When TiHfLaKO6 (F-43m, cubic) is calculated with r²SCAN, the D_calc is 6.478 g/cc, the mean nearest-neighbor separation is 2.136 Å, the a-axis length is 8.005 Å and the mean Hf-site bond distance (CN = 6) is 2.054 Å.
Measurements on ZnCu2GeS4 (orthorhombic, Pmn21) find a band gap of 2.04 eV. When ZnCu2GeS4 (Aem2, orthorhombic) is calculated with PBEsol+D3, the theoretical energy band gap is 0.31 eV.
When AlZn2Y (P6_3/mmc, hexagonal) is calculated with r²SCAN, the volume per atom is 18.8 Å^3/atom.
When AlTaNb (P6_3/mmc, hexagonal) is calculated with GGA-PBEsol, the lowest zone-centre optic mode frequency (negative when imaginary) is 64.30 cm^-1.
When ZrIrSi (P-62m) is calculated with r2SCAN+SOC, the electronic density of states near the Fermi level (within about 0.2 eV) is 0.362 states/eV per atom.
When HgMgNa2F6 (R3, rhombohedral) (ordered, space group R3, 50% unlike pairs) is calculated with PET-MAD-S 1.6 (machine-learned potential), the volume per atom is 12.9 Å^3/atom.
We ran GGA-PBEsol on In4CoNi7 (P-6m2, hexagonal) and found that its volume per atom is 13.4 Å^3/atom.
We ran HSE on Ga5RuU (P4/mmm, tetragonal) (remark: not the ground state) and found that its electronic density of states near the Fermi level (within about 0.2 eV) is 0.363 states/eV per atom, its spin polarisation near the Fermi level is 8.15 % and its maximum spin magnetic moment on a single atom is 2.001 μB.
When Zr2Se3 (R-3) is calculated with PET-MAD-S 1.6 (machine-learned potential), the elastic stiffness constant C44 is 51.24 GPa, the Poisson's ratio (Voigt–Reuss–Hill average) is 0.239, the polycrystalline longitudinal sound velocity is 4.536 km s⁻¹, the polycrystalline transverse sound velocity is 2.655 km s⁻¹ and the Debye characteristic temperature from elastic data is 304.2 K.
When Pd4Co5 (I4/mmm) is calculated with r²SCAN, the theoretical energy band gap is 0.00 eV.
When In4Ga3As4Sb3 (R3m, rhombohedral) (+1% biaxial strain parallel to (0001)) is calculated with GGA-PBEsol, the volume per atom is 28.8 Å^3/atom.
We ran GGA-PBEsol on Sn2Co3Sb (P4/mmm, tetragonal) and found that its enthalpy of formation is 0.14 eV atom⁻¹.